* Br-doped cubic ZnS (F-43m) with 1.56% of the S sites substituted (4.0×10²⁰ cm⁻³), neutral dopants arranged periodically, cell fixed to the undoped r2SCAN cell: DFT (r2SCAN) (remark: not checked against measurements) change from spin-orbit coupling in the Fermi level's depth in the band (undoped host with as many electrons in rigid bands) 0.000 eV
* Br-doped ZnTe (F-43m, 5.6×10²⁰ cm⁻³, 3.12% of Te sites substituted), periodic neutral dopants, pristine r2SCAN+rVV10 cell: DFT (r2SCAN) (remark: not checked against measurements) change from spin-orbit coupling in the Fermi level's depth in the band (undoped host with as many electrons in rigid bands) -0.003 eV